Calculated properties

| Formula | Symmetry | Theory | Result | lab value |
|---|---|---|---|---|
| orthorhombic rubidium manganese iron selenide (Rb$_{3}$MnFeSe$_{4}$) | Cmm2 | r2SCAN | site magnetic moment (max.) 3.94 μB; net magnetization 0.00 T; energy by which FM order is favored over the best competing order -408 meV per magnetic atom | - |
| orthorhombic lithium manganese arsenide (Li$_{7}$Mn$_{5}$As$_{6}$) | C222 | PBE | site magnetic moment (max.) 3.73 μB; net magnetization 0.00 T; unsigned degree of spin polarisation at E$_{F}$ 0.0 % | - |
| tetragonal cobalt manganese selenide (CoMn$_{3}$Se$_{4}$) | I$\bar{4}$2m | r2SCAN+rVV10 | site magnetic moment (max.) 4.21 μB; net magnetization 0.12 T; energy by which FM order is favored over the best competing order -178 meV per magnetic atom | - |
| monoclinic iron tantalum oxide (FeTaO$_{4}$) | C2/m | r2SCAN+U | site magnetic moment (max.) 3.92 μB; net magnetization 0.00 T; energy by which FM order is favored over the best competing order -79 meV per magnetic atom | FeTaO4 (P42/mnm): ordered moment 2.96 μB (for Fe, 77 K) |
| cubic calcium cobalt oxide (Ca$_{2}$CoO$_{4}$) | Fd$\bar{3}$m | r2SCAN+U | site magnetic moment (max.) 3.07 μB; net magnetization 0.00 T; energy by which FM order is favored over the best competing order -15 meV per magnetic atom | - |
| tetragonal barium lead vanadium oxide (BaPbV$_{2}$O$_{6}$) | I4mm | r2SCAN+U | site magnetic moment (max.) 0.71 μB; net magnetization 0.00 T; energy by which FM order is favored over the best competing order -25 meV per magnetic atom | - |
| orthorhombic silver nickel oxide (AgNi$_{3}$O$_{4}$) | Cmmm | r2SCAN+U | site magnetic moment (max.) 1.68 μB; net magnetization 0.00 T; unsigned degree of spin polarisation at E$_{F}$ 0.0 %; energy by which FM order is favored over the best competing order -60 meV per magnetic atom | - |
| Li4Fe3AlO8 | R-3m | r2SCAN+U | site magnetic moment (max.) 3.99 μB; net magnetization 0.00 T; energy by which FM order is favored over the best competing order -2.6 meV per magnetic atom | - |